At the PBEsol+DMFT level, Y2CoNi3Ge4 (space group P-4m2) shows a maximum long-time d-shell magnetic moment in the paramagnetic phase of 0.484 μB, an instantaneous d-shell moment (maximum over sites) of 1.473 μB and a quasiparticle mass enhancement 1/Z of 1.436. According to PBEsol+DMFT, the (101) surface of Co5Ga4Al (space group P4/mmm) (5.6 Å film) has a maximum long-time d-shell magnetic moment in the paramagnetic phase of 1.051 μB, an instantaneous d-shell moment (maximum over sites) of 1.622 μB and a quasiparticle mass enhancement 1/Z of 2.477. According to PBEsol+DMFT, Heusler Co2MnGa has a maximum long-time d-shell magnetic moment in the paramagnetic phase of 3.297 μB and an instantaneous d-shell moment (maximum over sites) of 3.507 μB. At the PBEsol+DMFT level, NiB (space group Pnma) shows a maximum long-time d-shell magnetic moment in the paramagnetic phase of 0.050 μB, an instantaneous d-shell moment (maximum over sites) of 1.055 μB and a quasiparticle mass enhancement 1/Z of 1.187. According to PBEsol+DMFT, V2W (space group P-3m1) has a maximum long-time d-shell magnetic moment in the paramagnetic phase of 0.266 μB, an instantaneous d-shell moment (maximum over sites) of 1.864 μB and a quasiparticle mass enhancement 1/Z of 1.265. At the PBEsol+DMFT level, the W2Mo(001) surface (space group Cmcm) (6.7 Å slab) shows a maximum long-time d-shell magnetic moment in the paramagnetic phase of 0.087 μB, an instantaneous d-shell moment (maximum over sites) of 1.778 μB and a quasiparticle mass enhancement 1/Z of 1.044. At the PBEsol+DMFT level, Mo on the Cr site in TaCr2 (space group Fd-3m) (site fraction 1/16) shows a maximum long-time d-shell magnetic moment in the paramagnetic phase of 0.234 μB and an instantaneous d-shell moment (maximum over sites) of 1.976 μB. At the PBEsol+DMFT level, Cu on the Mo site in wolframite-type NiMoO4 (site fraction 1/4) (remark: not the ground state) shows a maximum long-time d-shell magnetic moment in the paramagnetic phase of 1.615 μB and an instantaneous d-shell moment (maximum over sites) of 1.749 μB. According to PBEsol+DMFT, Ni on the Ag site (site 1 of 3) in ordered Ag3Ta0.5Nb0.5Te4 (space group P-4m2) (site fraction 1/12) has a maximum long-time d-shell magnetic moment in the paramagnetic phase of 0.777 μB and an instantaneous d-shell moment (maximum over sites) of 1.725 μB. According to PBEsol+DMFT, Pd on the Pt site in PtAu3 (space group P-6m2) (site fraction 1/9) has a maximum long-time d-shell magnetic moment in the paramagnetic phase of 0.041 μB and an instantaneous d-shell moment (maximum over sites) of 0.715 μB. At the PBEsol+DMFT level, HfFeIrGa (space group F-43m) shows a maximum long-time d-shell magnetic moment in the paramagnetic phase of 0.181 μB, an instantaneous d-shell moment (maximum over sites) of 1.675 μB and a quasiparticle mass enhancement 1/Z of 1.417. According to PBEsol+DMFT, Ir substituting for Ni in hcp Ni (space group P63/mmc) (4.17% Ir) has a maximum long-time d-shell magnetic moment in the paramagnetic phase of 0.367 μB and an instantaneous d-shell moment (maximum over sites) of 1.046 μB. According to PBEsol+DMFT, the MnIr2Al3(101) surface (space group P4/mmm) (11.2 Å slab) has a maximum long-time d-shell magnetic moment in the paramagnetic phase of 3.434 μB and an instantaneous d-shell moment (maximum over sites) of 3.592 μB. According to PBEsol+DMFT, ordered NbW1.5Mo0.5C3 (space group Pmm2) has a maximum long-time d-shell magnetic moment in the paramagnetic phase of 0.124 μB and an instantaneous d-shell moment (maximum over sites) of 1.709 μB. According to PBEsol+DMFT, Au on the Ir site in TaMnIr2 (space group P4/mmm) (site fraction 1/16) has a maximum long-time d-shell magnetic moment in the paramagnetic phase of 3.043 μB and an instantaneous d-shell moment (maximum over sites) of 3.329 μB. At the PBEsol+DMFT level, CsInVCl6 (space group P312) (remark: not the ground state) shows a maximum long-time d-shell magnetic moment in the paramagnetic phase of 2.969 μB and an instantaneous d-shell moment (maximum over sites) of 3.053 μB. At the PBEsol+DMFT level, spinel MgV2O4 (space group Fd-3m) (remark: not the ground state) shows a maximum long-time d-shell magnetic moment in the paramagnetic phase of 1.923 μB and an instantaneous d-shell moment (maximum over sites) of 2.139 μB. According to PBEsol+DMFT, a neutral missing Co atom (site 1 of 2) in Fe5Co3 (space group P4/mmm) (32-atom supercell) has a maximum long-time d-shell magnetic moment in the paramagnetic phase of 2.354 μB and an instantaneous d-shell moment (maximum over sites) of 2.661 μB. According to PBEsol+DMFT, Al9NiPt5 (space group R3) has a maximum long-time d-shell magnetic moment in the paramagnetic phase of 0.000 μB, an instantaneous d-shell moment (maximum over sites) of 0.946 μB and a quasiparticle mass enhancement 1/Z of 1.018. According to PBEsol+DMFT, a neutral missing Ni atom in Zr2Fe3Ni (space group P6_3/mmc) (36-atom supercell) has a maximum long-time d-shell magnetic moment in the paramagnetic phase of 0.945 μB and an instantaneous d-shell moment (maximum over sites) of 1.993 μB. At the PBEsol+DMFT level, In substituting for Si in Fe3Si (space group P63/mmc) (16.7% In) shows a maximum long-time d-shell magnetic moment in the paramagnetic phase of 1.198 μB and an instantaneous d-shell moment (maximum over sites) of 2.056 μB. At the PBEsol+DMFT level, Fe on the Cr site in CrGaAl2 (space group I4/mmm) (site fraction 1/8) shows a maximum long-time d-shell magnetic moment in the paramagnetic phase of 1.832 μB and an instantaneous d-shell moment (maximum over sites) of 2.563 μB. According to PBEsol+DMFT, the Ti2V2W3(10-11) surface (space group R-3m) (3.7 Å slab) has a maximum long-time d-shell magnetic moment in the paramagnetic phase of 0.489 μB, an instantaneous d-shell moment (maximum over sites) of 1.965 μB and a quasiparticle mass enhancement 1/Z of 1.251. According to PBEsol+DMFT, Pb on the Ti site in 1T-TiSe2 (site fraction 1/9) has a maximum long-time d-shell magnetic moment in the paramagnetic phase of 0.049 μB and an instantaneous d-shell moment (maximum over sites) of 1.468 μB.